formula	symmetry	case	method	shortest Sc–O separation, defect charge +1 [Å]	off-centre displacement of the Sc atom at charge +1 [Å]	shortest Sc–O separation, defect charge -1 [Å]	off-centre displacement of the Sc atom at charge -1 [Å]
O2 Zr1	#137	zirconium-site scandium (Sc_Zr)	DD-RSH-CAM	2.01	0.29	2.08	0.00
polar orthorhombic HfO2	#29	hafnium-site scandium (Sc_Hf)	DD-RSH-CAM	2.00	0.29	2.05	0.03